Computed values

HgB2C8N8 [P-3m1, #164] | r2SCANh | calculated bandgap energy: 6.0 eV
Sc6Sn2SiTe3 [C2/m, #12], at 0.5 GPa | HSE06 | calculated bandgap energy: 0.0 eV
Mg7Sb [P-6m2] | r2SCAN+SOC | calculated bandgap energy: 0.0 eV
Pt4Pd [R-3m, #166] | HSE06 | calculated bandgap energy: 0.0 eV